formula, space group, system, functional, result
Cr2MoO6, P42/mnm, -, r2SCAN+U+rVV10, enthalpy of formation -2.17 eV atom⁻¹
Cs2NaCeF6 elpasolite, -, -, r2SCAN+U, average volume per atom 19.5 Å³/atom
InPaO4, "C2/c, no. 15", "gap: HSE06, wavelength: 589, thickness: 500", r2SCAN+rVV10 with independent particles and HSE06's gap, independent-particle electronic dielectric constant 4.70
Sm2Rh15, "C2/m, no. 12", -, GGA-PBE, D_calc 11.22 g/cm³; density of states at the Fermi energy 1.29 per eV per atom